DFT results

r²SCAN+rVV10 predicts that a single W adatom on the Cu(111) surface alloy with 25 at.% Sb in the outermost layer (remark: functionals disagree on its spin; the added element's arrangement is assumed) has a distance to the closest Cu atom at the transition state for the easiest surface hop of 2.36 Å, an adatom z coordinate at the saddle point of the easiest hop, with the clean surface's topmost atom at z = 0 of 1.17 Å, a Bader charge at the saddle point of the lowest-barrier hop of 0.38 e and a magnitude of the adatom's Hirshfeld spin moment at the transition state of the lowest-barrier hop of 2.81 Bohr magnetons.